| formula | symmetry | theory | total magnetic moment per atom [μB per atom] |
|---|---|---|---|
| Ir₃GdRa₄O₁₂ | No. 166 | r2SCAN meta-GGA | 0.0 |
| Nb₅O₉ | No. 2 | r2SCAN meta-GGA | 0.1 |
| InCo₄Ti₅ | No. 123 | r2SCAN meta-GGA | 0.4 |
| VRhMnSe₄ | No. 1 | r2SCAN meta-GGA | 0.0 |